DFT results

[HSE06 hybrid DFT] (001)Si/SiO2 structure (model no. 2), Si atom (bonded to 3 O at 1.61 to 1.65 Å and 1 Si at 2.49 Å; 1.2 Å from the defect's centre; 5.6 Å into the amorphous SiO2 from the interface) at an O vacancy (charge 0; 5.2 Å into the amorphous SiO2 from the interface) in a stack (remark: one small model of the interface): intrinsic-atomic-orbital (IAO) charge of Si (ground state) = 1.40 e